CaPtN (space group P42/mmc) / r2SCAN meta-GGA (remark: doubtful: two programs disagree under PBEsol) / intraband plasma frequency ωp (E ∥ c): 0.970 eV / ρλ along the c-axis: 326.6 10⁻¹⁶ Ω m²
CaCd3Zn (space group I4mm) / GGA-PBEsol (remark: doubtful) / intraband plasma frequency ωp (E ∥ c): 6.982 eV